Computed values

monolayer MoS2 capped with amorphous HfO2, O atom (bonded to 4 Hf at 2.06 to 2.44 Å; 4.2 Å from the defect's centre; 4.0 Å into the amorphous HfO2 from the other interface) at an O vacancy (charge +2; 6.1 Å into the amorphous HfO2 from the interface) in a stack / r2SCAN ΔSCF on HSE06+D3(BJ) geometries (remark: atoms' shifts narrowly missed their lab check; one small model of the interface; includes a wider rearrangement of the stack) / O 1s XPS peak shift toward higher binding energy from the average position inside the amorphous HfO2 before the defect is introduced: 0.63 eV
stibnite (Sb2S3), cobalt at an interstitial site / r2SCAN+rVV10 with HSE06 band edges (remark: a lower state may be missing) / ZPL energy for electron capture by the +2 charge state: 0.94 eV / structural relaxation energy after a defect of charge +2 captures an electron: 0.48 eV / FWHM at 300 K of the luminescence from electron capture by a centre of charge +2: 0.37 eV
amorphous oxide with a metal composition of In:Ga:Zn = 1:1:2, O atom (bonded to 2 Ga and 1 Zn; 1.65 Å from the defect) at interstitial H (charge -1; as a hydroxyl; nearest metals Ga at 2.3 Å, Zn at 2.5 Å, Ga at 2.5 Å, Ga at 2.8 Å and Zn at 3.0 Å) / r2SCAN meta-GGA (remark: not checked against measurements; a learned potential made the glass; metals trap two of the electrons, and in HSE06 such forms are almost never as stable as charge +1; includes a lasting rearrangement of the glass; without the cell's charged background, about 0.2 eV higher per unit of positive charge; with the core hole its sign may differ) / initial-state ΔBE(O 1s) vs. the O mean in the defect-free film: -0.03 eV / initial-state contribution to the O 1s binding energy shift, referenced to the same atom with no defect present: 0.08 eV
reaction Al(CH3CH(CH2)CH3)3* → Al(CH3CH(CH2)CH3)2* + CH3CH(CH2)CH3* on Al/Sc-terminated Al3Sc(111) precovered with 3.4 N(CH3)2 per nm², periodic surface cell of 2.03 square nanometres / harmonic transition-state theory on r2SCAN+rVV10//rev-vdW-DF2 (remark: the same calculation in rev-vdW-DF2 missed its lab check on clean surfaces' barriers; the layer rearranges into a higher form than its reference, and a lower one may exist; the barrier may be far too high, as the top wasn't joined to the reactant; getting through the layer probably has a higher barrier; no saddle, as the path falls straight to the products; may be too fast, as any rise to the separated fragments isn't counted) / log10 of the forward rate constant in s⁻¹ at 200 °C: 5.8 / log10 of the forward rate constant in s⁻¹ at 300 °C: 6.6 / log10 of the forward rate constant in s⁻¹ at 400 °C: 7.1 / log10 of the reactive sticking coefficient at 300 °C, neglecting site blocking by the layer: -7.9
MoP (P-6m2, no. 187), diffusion of interstitial manganese / optB86b-vdW on r2SCAN geometries / transition-state manganese magnetic moment: 1.45 Bohr magnetons
rock salt Zn0.67Mg0.33O with Ca on 4.17% of the cation sites, stress-free, one quasi-random Zn30Mg16Ca2O48 cell / r2SCAN+rVV10 / ECN(O): 5.9 / mean bond length at O sites: 2.126 Å
TiSi2 (Fddd, no. 70), freestanding (010) thin film (t = 0.62 nm), a the smallest lattice constant and c the largest, thickness 9 atomic layers, Si outermost on each face with the cut 0.72 Å above the next Ti layer, ordered one-sided adsorption of 4.9 H atoms per square nanometer on top, conduction parallel to [10-1] at 300 K / r2SCAN meta-GGA (remark: not checked against measurements) / conductance per unit width in the ballistic limit (Fermi energy shifted by -0.2 eV): 3.09 G₀/nm / conductance per unit width in the ballistic limit (Fermi energy shifted by -0.1 eV): 2.60 G₀/nm / conductance per unit width in the ballistic limit (Fermi energy shifted by +0.1 eV): 2.54 G₀/nm / conductance per unit width in the ballistic limit (Fermi energy shifted by +0.2 eV): 3.64 G₀/nm
P on Ta's site in amorphous TaB2, mean over sites / PBEsol on r2SCAN geometries (remark: not checked against measurements; a learned potential made the glass) / substitutional formation energy referenced to bulk P and bulk Ta: 3.11 eV
Si vacancy near the interface of nitrided SiO2 on the polar faces of 4H-SiC, 3.8 Å into the 4H-SiC from interface 2, the C face, (000-1), of 4H-SiC against nitrided SiO2, at a site bonded to 4 C / TASK (remark: one site in one model; one charge is only metastable; the same calculation in HSE06 missed its lab check) / E_t − E_v (-3/-4), 4H-SiC: 3.08 eV
ZnSe, arsenic at the selenium position, most stable geometry for each charge state / HSE06 hybrid DFT (remark: not checked against measurements) / Fermi level above E_V at which the stable charge state changes between 0 and -1, for a hydrostatic volume change of -1.5%: 0.573 eV / Fermi level above E_V at which the stable charge state changes between 0 and -1, for a hydrostatic volume change of +1.5%: 0.591 eV / ε(0/-1) − E_VBM at -2% (001) biaxial strain, lowest-energy orientation: 0.564 eV / ε(0/-1) − E_VBM at +2% (001) biaxial strain, lowest-energy orientation: 0.538 eV / CTL (0/-1) from the valence band edge at -1% strain, [110] uniaxial loading, most favourable orientation: 0.560 eV / CTL (0/-1) from the valence band edge at +1% strain, [110] uniaxial loading, most favourable orientation: 0.572 eV
aqueous species Ta(C2H2O3)(OH)4⁻, distorted octahedral, singlet, ligand bound by 1 alcohol O and 1 carboxyl O; ligand, in any protonation state: glycolate / ωB97M-V/SMD//B3LYP-D4 with no outer waters / intrinsic atomic orbital (IAO) charge of the Ta atom: 1.97 e / intrinsic atomic orbital charge on the glycolate ligand: -1.14 e / mean IAO fragment charge per hydroxido ligand: -0.46 e / maximum hydrogen IAO charge: 0.406 e
hydroxylated bixbyite Y2O3(111), with 3.1 bridging OH per nm², reaction OH* + N2H4 → NHNH2* + H2O (surface group's replacement), computational cell spanning 1.94 nm^2 / rev-vdW-DF2//r2SCAN+rVV10 (remark: not checked against measurements) / energy of adsorption of the unreacted species (exothermic taken as negative): -1.19 eV / net energy change from isolated reactants to isolated products: 0.35 eV / reaction energy ΔE at the best site sampled, with reactants and products at infinite separation: 0.22 eV / reaction energy ΔE_r before product desorption, referenced to the separated reactants: -0.38 eV / gaseous product desorption energy: 0.73 eV
a-InGaO (In:Ga = 2:1), In atom (with a share of the trapped electrons; neighbours O at 2.12, 2.21 and 2.28 Å; nearest metal In at 3.28 Å; 3.05 Å from the defect) at an O vacancy holding one H (charge -1; as H on metal; the missing O was bonded to 2 In and 1 Ga; nearest metals Ga at 1.9 Å, In at 2.2 Å, In at 2.3 Å, In at 3.0 Å and In at 3.6 Å) / r2SCAN meta-GGA (remark: such values missed their lab check, which had only other elements; a learned potential made the glass; it may ionize in a larger cell; metals trap two of the electrons, and in HSE06 such forms are almost never as stable as charge +1; includes a lasting rearrangement of the glass) / C_Q(¹¹⁵In): -288 MHz / η_Q: 0.84
corundum (Al2O3), nickel at an interstitial site, charge +3, spin 1/2, about Ci symmetry, nucleus: O with 4 Al at 1.89 to 2.09 Å and 1 Ni at 1.98 Å, 1.98 Å from the atom with the most spin, mean of 2 alike / HSE06 hybrid DFT / smallest-magnitude principal value of the ¹⁷O hyperfine tensor: -29.2 MHz / intermediate-magnitude principal value of the ¹⁷O hyperfine tensor: -29.4 MHz / ¹⁷O principal hyperfine coupling constant (largest in magnitude): -89.6 MHz / core-polarisation term of the isotropic ¹⁷O HFCC: 15.8 MHz
Hf (P63/mmc, no. 194), diffusion of interstitial manganese / RPBE on r2SCAN geometries (remark: the same calculation in r2SCAN missed its lab check) / maximum saddle-point energy along the path, referenced to the guest atom on a substitutional site: 1.57 eV
the reaction CH3CH2OH* → CH3CH2O* + H* on Ru(0001) precovered with 5.9 CH3 per nm², 1.02 nm² cell / harmonic transition-state theory on rev-vdW-DF2 (remark: this method missed its lab check on clean surfaces' barriers) / log10 of the forward rate constant in s⁻¹ at 200 °C: 7.5 / log10 of the forward rate constant in s⁻¹ at 300 °C: 8.4 / log10 of the forward rate constant in s⁻¹ at 400 °C: 9.1 / log10 k_b (s⁻¹ per site, unit coverages) at 300 °C: 2.1